DFT results

ZrCl₃ (P6₃/mcm, #193), point defect S_{Cl}, 1/18 substitution by rev-vdW-DF2 (remark: doubtful) → density of states within about 0.4 eV of the Fermi energy 0.183 states/eV per atom
Al₂Cu (P2/m, #10), point defect Zn_{Al} (next to 8 Al and 4 Cu), 1/24 substitution by GGA-PBE → density of states within about 0.4 eV of the Fermi energy 0.312 states/eV per atom
NdRh₂Si₂ (I4/mmm, #139), point defect v_{Si}×, periodic cell with 25 atoms by GGA-PBE → density of states within about 0.4 eV of the Fermi energy 0.473 states/eV per atom
TiVSi₂ (Pmmm, #47) by r²SCAN → density of states within about 0.4 eV of the Fermi energy 0.639 states/eV per atom
W₃ReS₆Se₂ (Cm, #8) by DFT-LDA (remark: doubtful) → density of states within about 0.4 eV of the Fermi energy 0.291 states/eV per atom
L11 NiCu by GGA-PBEsol → density of states within about 0.4 eV of the Fermi energy 1.145 states/eV per atom
NbWSe₄ (C2/m, #12) by r2SCAN+D3(BJ) → density of states within about 0.4 eV of the Fermi energy 0.431 states/eV per atom
Sc₃PbC (P4/mmm, #123), point defect N_{C}, 25% N-doped, at a (001) biaxial strain of -1.5% (ordered structure's axes) by r2SCAN+rVV10 → density of states within about 0.4 eV of the Fermi energy 0.491 states/eV per atom
NbS₂ (Cm, #8) by rev-vdW-DF2 (remark: doubtful) → density of states within about 0.4 eV of the Fermi energy 0.699 states/eV per atom
CoPtSi₂ (Pmc2₁, #26) by GGA-PBE → density of states within about 0.4 eV of the Fermi energy 0.262 states/eV per atom, polycrystalline shear modulus in the Voigt-Reuss-Hill approximation 94.92 GPa, modulus of elasticity (Hill average) 243.5 GPa, Poisson's ratio (Voigt–Reuss–Hill average) 0.283
Nb₄AsP₃ (C2, #5) by r2SCAN+rVV10 → density of states within about 0.4 eV of the Fermi energy 0.230 states/eV per atom
MnFe2Co2 (Imm2) by r²SCAN → density of states within about 0.4 eV of the Fermi energy 0.983 states/eV per atom, spin polarization near the Fermi level -39.32 %, largest local magnetic moment (spin contribution) 2.961 Bohr magnetons
TaWMo₂Se₈ (P3m1, #156) by GFN1-xTB (tight binding) → density of states within about 0.4 eV of the Fermi energy 0.287 states/eV per atom
Be₂YNbSi₂ (P3̄m1, #164), point defect v_{Y}×, periodic cell with 24 atoms by GGA-PBE → density of states within about 0.4 eV of the Fermi energy 0.327 states/eV per atom
BaAg₄Sb₂ (R3̄m, #166), point defect v_{Ag}× (10-fold site), periodic cell with 28 atoms by GGA-PBEsol → density of states within about 0.4 eV of the Fermi energy 0.211 states/eV per atom
TaFe₂ (P6₃/mmc, #194) by GGA-PBE → density of states within about 0.4 eV of the Fermi energy 1.401 states/eV per atom, largest local magnetic moment (spin contribution) 0.000 Bohr magnetons, spin polarization near the Fermi level -9.36 %
ZrTi3Si4 (Pm), Ag substituting for Ti (site 2 of 3), 1 in 12 by GGA-PBE → density of states within about 0.4 eV of the Fermi energy 0.467 states/eV per atom
In2NAs (P3m1), Si substituting for N (site 1 of 2), 25% Si by GGA-PBE → density of states within about 0.4 eV of the Fermi energy 0.183 states/eV per atom
Li₂Pd₃Pt₉Cd₂ (Fmm2, #42) by r²SCAN → density of states within about 0.4 eV of the Fermi energy 0.719 states/eV per atom, mixing enthalpy with respect to P4/mmm LiPt₆Cd and P4/mmm LiPd₆Cd -3.380 meV per atom
Ti₆AlTlN₂ (Fm3̄m, #225), point defect v_{Tl}×, periodic cell with 40 atoms by optB86b-vdW (remark: doubtful: the average over energy may be far from the value at the Fermi level itself, and can even change the other way) → density of states within about 0.4 eV of the Fermi energy 0.956 states/eV per atom
HfMoS4 (Cm) by GGA-PBE (remark: doubtful) → density of states within about 0.4 eV of the Fermi energy 0.157 states/eV per atom
Ti₅C₂N₃ (I4/mmm, #139) by r²SCAN → density of states within about 0.4 eV of the Fermi energy 0.321 states/eV per atom
Sn₃SiGe₂C₂ (Cmm2, #35) by optB88-vdW → density of states within about 0.4 eV of the Fermi energy 0.292 states/eV per atom, frequency of the highest optical mode at Γ in the computed cell 653.6 cm⁻¹
CuAl₃ (P3̄m1, #164) by GGA-PBEsol → density of states within about 0.4 eV of the Fermi energy 0.317 states/eV per atom
PtSSe (C2/m, #12), point defect v_{S}×, periodic cell with 36 atoms by PBE+D3(BJ) → density of states within about 0.4 eV of the Fermi energy 0.254 states/eV per atom
RuCuAl4 (R-3m), Ge substituting for Al (next to 1 Cu and 3 Ru), 1 in 16 by GGA-PBEsol (remark: doubtful: the average over energy may be far from the value at the Fermi level itself, and can even change the other way) → density of states within about 0.4 eV of the Fermi energy 0.379 states/eV per atom
Hf₃TiN₄ (R3̄m, #166), point defect C_{N} (next to 6 Hf), 25% C-doped by GGA-PBEsol → density of states within about 0.4 eV of the Fermi energy 0.310 states/eV per atom
Ag₅Pb₂O₆ (P3̄1m, #162), point defect Ag_{Pb}×, periodic cell with 26 atoms by r²SCAN → density of states within about 0.4 eV of the Fermi energy 0.145 states/eV per atom
cubic PtBi₂, point defect v_{Pt}×, periodic cell with 24 atoms by r²SCAN → density of states within about 0.4 eV of the Fermi energy 0.447 states/eV per atom
TiPt3Si4 (Pm) by GGA-PBE → density of states within about 0.4 eV of the Fermi energy 0.505 states/eV per atom
Ge (Ia3̄, #206) by DFT-LDA (remark: doubtful) → density of states within about 0.4 eV of the Fermi energy 0.197 states/eV per atom
HfWTi2O8 (Cmm2) by GGA-PBEsol → density of states within about 0.4 eV of the Fermi energy 0.417 states/eV per atom, spin polarization near the Fermi level 28.28 %, largest local magnetic moment (spin contribution) 0.322 Bohr magnetons